Computed values

r2SCAN+U run on NiAlCrO4 (space group P4_122) finished: K0 = 221 GPa
r²SCAN run on YMn2Al3 (space group Cmmm) finished: enthalpy of formation = -0.4 eV atom⁻¹
GGA-PBE run on Tl2MnVCl6 (space group Fm-3m) finished: theoretical smallest direct band-gap energy Eg,dir = 0.88 eV
r2SCAN+rVV10 run on Na2ScInBr6 (space group Cmc2_1) finished: theoretical band-gap energy = 1.8 eV
r²SCAN run on NiRe2O6 (space group P2_1/c) finished: density ρ = 9.20 g/cm^3, decomposition energy (negative if stable) = 13 meV/atom, cohesive energy = 5.67 eV atom⁻¹, electronic DOS g(EF) = 0.16 per eV per atom
r²SCAN run on CrO2 (space group I4/m) finished: density ρ = 4.02 g/cm^3, decomposition energy (negative if stable) = 87 meV/atom, cohesive energy = 5.15 eV atom⁻¹, electronic DOS g(EF) = 0.31 per eV per atom; vs measured: CrO2 (P42/mnm): cohesive energy = 5.16 eV per atom; CrO2 (rutile, P42/mnm): density = 4.89 g/cm³ (X-ray density)
GGA-PBE run on grattarolaite (Fe3O3(PO4)) (space group R3m) finished: magnetization M = 0.0 μ_B/atom
r²SCAN run on GdPtSi2 (space group Cmcm) finished: site magnetic moment (max.) = 7.09 Bohr magnetons, magnetization = 0.00 T, absolute DOS spin polarization at EF = 0.0 %, energy of the lowest non-ferromagnetic order relative to the ferromagnetic state = -8 meV per magnetic atom
r2SCAN+U run on CrVF6 (space group R-3) finished: density ρ = 3.75 g/cm^3
r2SCAN+rVV10 run on CsPaS3 (space group P63/mmc) finished: volume per atom = 33 Å^3/atom
r²SCAN run on CaAl3GeS5 (space group P-3m1) finished: decomposition energy (negative if stable) = 98 meV/atom
HSEsol run on Cu2Mg2Se2S (space group R3m) finished: theoretical band-gap energy = 1.9 eV
r²SCAN run on LaHfSbO6 (space group P312) finished: magnetization M = 0.0 μ_B/atom
r2SCAN+rVV10 run on Rb3KS2 (space group P4_2/mcm) finished: enthalpy of formation = -1.2 eV atom⁻¹
r2SCAN+U run on BaCr(CO3)2 (space group I4/m) finished: volume per atom = 14 Å^3/atom
r2SCAN+U+rVV10 run on FeGaCl3 (space group P-1) finished: volume per atom = 23 Å^3/atom